Formula; Space group; Functional; Remark; Lowest optical phonon at the zone centre (negative if imaginary) [cm⁻¹]
rhombohedral Cd2S3SeZn2; R3m, rhombohedral; PBEsol; -; 35.03
rhombohedral AgAl4Ge2La; R-3m, rhombohedral; PBEsol; -; 47.44
monoclinic Cs2F4O2Os; C2/m, monoclinic; PBEsol; -; 51.25
HgAs2; P-3m1; PET-OMAD-S+D3(BJ) (machine-learned potential); -; 69.51
CsNaHgTe2; I-4m2; WC; -; 48.24
NiAu2; I4/mmm; PBEsol; -; 86.28
In4GaAsSb4; I-4m2; SevenNet-l3i5 (machine-learned potential); -; 30.13
tetragonal BiIn2Ti5; I4/mmm, tetragonal; PBEsol; -; 90.67
trigonal O6Os2Sr; P-31m, trigonal; SevenNet-l3i5 (machine-learned potential); -; 98.97
tetragonal GaRh2Ta; P4/mmm, tetragonal; PET-MAD-S 1.6 (machine-learned potential); -; 105.4
hexagonal C2Hf4SeSn; P-6m2, hexagonal; PET-OMat-S (machine-learned potential); -; 59.11
hexagonal BaSbTl; P6_3mc, hexagonal; PET-OMat-S (machine-learned potential); -; 37.57
hexagonal CrNi5; P-62m, hexagonal; r²SCAN; doubtful; 137.1
Tl2WCl4Br2; C2/m; r²SCAN; -; -29.34
Cd2HgS2Te; I-4m2; Stillinger-Weber (force field); -; 70.19
AuZn2Ga; P4/mmm; PET-MAD-S 1.6 (machine-learned potential); -; 53.26
tetragonal Al4Cr; I4/m, tetragonal; r²SCAN; doubtful: it relaxed to a cell whose proportions differ from the given one's by over 8%; 212.3
rhombohedral TaW6; R-3, rhombohedral; EAM (force field); -; 100.1
tetragonal IrTi2; I4/mmm, tetragonal; PBEsol; -; 178.4
cubic AlNbTiW; F-43m, cubic; PET-OMat-S (machine-learned potential); -; 151.1
tetragonal NSb2Sr4; I4/mmm, tetragonal; PBEsol; -; 65.61
rhombohedral CdSe2Te3Zn4; R3m, rhombohedral; PBEsol; -; 25.13
tetragonal GeHf2Nb; P4/mmm, tetragonal; PBEsol; -; 100.5
monoclinic AlGa3SeTe5; Cm, monoclinic; PET-OMAD-S (machine-learned potential); -; 33.10
InAl3P2Sb2; P3m1; SevenNet-l3i5 (machine-learned potential); -; 45.98
rhombohedral FeLa; R-3m, rhombohedral; r²SCAN; doubtful: it relaxed to a cell whose proportions differ from the given one's by over 8%; 64.66
trigonal Bi2Ge2Se5; P-3m1, trigonal; LDA; -; 33.16
triclinic In5Mg4Zn; P-1, triclinic; PET-OMat-S (machine-learned potential); -; 32.80
trigonal CIn2NV4; P-3m1, trigonal; MACE-MPA-0 (machine-learned potential); -; 49.50
monoclinic BiISe; P2_1/m, monoclinic; rVV10; -; 37.77
orthorhombic CoHfSi2; Cmcm, orthorhombic; PBEsol; -; 84.45
orthorhombic AlGa2LaPt; Imm2, orthorhombic; PET-OMat-S (machine-learned potential); -; 64.50